First-principles data

According to PET-OMAD-S (machine-learned potential), Pt5Si3 (Pbam) has a formation energy of -0.58 eV per atom. At the DFT (r2SCAN) level, AgInSe2 (P-421m) shows a formation energy of -0.42 eV per atom. When AgInSe2 (I-42d) is measured, the formation enthalpy is -241.8 kJ/mol. At the SevenNet-l3i5 (machine-learned potential) level, CrMoSi3C5 (R3m) shows a formation energy of 0.10 eV per atom. At the DFT (LDA) level, BaO6Ta2 (C2/m) (remark: doubtful: it includes the strain energy of another functional's geometry) shows a formation energy of -3.27 eV per atom. According to DFT (r2SCAN), ordered AgZnAl0.5Ga0.5S3 (P1) has a formation energy of -0.84 eV per atom. According to DFT-PBEsol, FePd2Sc4Zn (R-3m) has a formation energy of -0.56 eV per atom. According to PET-OMat-S (machine-learned potential), CoNi (Pnma) has a formation energy of -0.01 eV per atom. At the DFT-PBEsol level, Cr2CuO6Sn (R3) shows a formation energy of -1.58 eV per atom. At the DFT-PBEsol level, GeSe6Sn5 (C2/m) shows a formation energy of -0.40 eV per atom. At the RPA@r2SCAN level, CaCdOS (P63mc) (remark: doubtful: it includes the strain energy of another functional's geometry) shows a formation energy of -1.94 eV per atom. According to DFT (r2SCAN), Ba4SiSn8TlZn6 (I-42m) has a formation energy of -0.40 eV per atom. According to PET-OMat-S (machine-learned potential), As2CdGe (P-4m2) has a formation energy of -0.03 eV per atom. Measurements on As2CdGe (I-42d) find a formation enthalpy of -64.8 kJ/mol. At the optB88-vdW level, Al2Au2Cd2Sr (R-3m) shows a formation energy of -0.45 eV per atom. According to DFT (r2SCAN), Cd2S3Sn (C2/m) (C2/m-ordered) has a formation energy of -0.63 eV per atom. According to RPA@PBEsol, AgAu3 (Pmm2) (remark: doubtful: it includes the strain energy of another functional's geometry) has a formation energy of -0.02 eV per atom. According to SG4, CaMgSb2 (I4/mmm) has a formation energy of -0.64 eV per atom. According to DFT (r2SCAN), Ga5PtU (P4/mmm) has a formation energy of -0.47 eV per atom. At the SevenNet-l3i5 (machine-learned potential) level, Ag5Ta (P4/mmm) shows a formation energy of 0.13 eV per atom. According to r2SCAN+D3(BJ), C18H12ClN3O3 (P-1) (remark: doubtful: the cell isn't fully relaxed) has a formation energy of -0.14 eV per atom. At the DFT-PBEsol level, CsRb2PO4 (I-42m) shows a formation energy of -2.17 eV per atom. According to BEEF-vdW, Co3Fe4Mn (I4/mmm) (remark: doubtful: it includes the strain energy of another functional's geometry) has a formation energy of 0.02 eV per atom. At the DFT (r2SCAN) level, Ag2Ga3Zn3 (R32) shows a formation energy of 0.04 eV per atom. According to SCAN, HfNiSi2 (Pmn21) (remark: doubtful: it includes the strain energy of another functional's geometry) has a formation energy of -0.56 eV per atom. At the hybrid DFT (HSE06) level, Nb6NiV5 (Immm) shows a formation energy of 0.01 eV per atom.